crystal & system & theory & remark & result \\
\hline
a free-standing (101) film of 8 cation layers cut from polar orthorhombic (Pca21) Hf0.5Zr0.5O2 & polar axis c, Hf and Zr in alternate planes, with 1 × (O added as a peroxide) on each face per 37 Å² cell & HSE06 on r²SCAN+rVV10 geometries & not checked against measurements; includes the effect of the field from its faces' net charge; it may have no barrier to the lower form; only metastable & surface excess energy per unit area relative to the parent crystal and gaseous O$_{2}$ at 0 K, averaged over both sides 1.715 J/m2; relative energy (references: bulk monoclinic P21/c and free O$_{2}$, 0 K) 559.0 meV per cation \\
freestanding GaN thin film with (0001) orientation and 6 cation layers derived from the wurtzite structure (P63mc) & cell: 2×2, cell area: 35 Å², adsorbates per cell: 2 × (Cl⁻ on positive face + H⁺ on negative face) & r²SCAN+rVV10 & not checked against measurements; unsure, as the film's gap is nearly or fully closed in r2SCAN+rVV10; includes the effect of the field from its faces' net charge & surface excess energy per unit area relative to the parent crystal and gaseous HCl at 0 K, averaged over both sides 0.932 J/m2; energy above the bulk hexagonal wurtzite phase (P63mc) plus free HCl at 0 K 170.3 meV per cation; E$_{ads}$ per charge pair put on the faces of the bare film by taking up HCl (negative if favourable) -5.645 eV \\
a free-standing (0001) film of 4 cation layers cut from hexagonal (P-3m1) La2O3 & indexed on a 3.9 × 3.9 × 6.1 Å cell, 2×2 cell, with 3 × (O replaced by 2 F) on each face per 53 Å² cell & one-shot HSE06 on r²SCAN+rVV10 orbitals and geometries & not checked against measurements; the film left that phase as it relaxed, and what it became depends on the search; the phase may yet survive in DFT & surface excess energy per unit area, averaged over the top and bottom surfaces and referenced to the crystal and free HF and H$_{2}$O at 0 K -1.880 J/m2; energy relative to the bulk hexagonal (P-3m1) phase and free HF and H2O at 0 K -783.7 meV per cation; E(products) − E(reactants) per O replaced by 2 F when the clean slab reacts with HF and liberates H$_{2}$O -2.893 eV \\